ωB97X-D3(BJ) gives the gas-phase protolysis Ir(cod)Cp + HCl → Ir(cod)Cl + CpH (cod: 1,5-cyclooctadiene) a new Ir–Cl bond length in the first product of 2.29 Å, a Mayer bond order between the newly bonded Ir and Cl atoms in the first product of 0.84, a Hirshfeld charge of Ir in the first product of 0.24 e, a H-C distance (new bond, second product) of 1.11 Å and a Mayer bond index for the H-C bond formed in the second product of 0.92.